| Compound | Space group | Case | Theory | Adsorption energy of OH predicted by a machine-learned interatomic potential on its own optimized structure, with no DFT optimization [eV] |
|---|---|---|---|---|
| AsC₁₆InPb₁₈Ti₈Zr₂₄(0001) | P3m1 | slab: large | learned potential, on a structure that it relaxed and DFT didn't | 0.81 |
| NiSeS | Pmn21 | (110) surface | learned potential, on a structure that it relaxed and DFT didn't | 1.11 |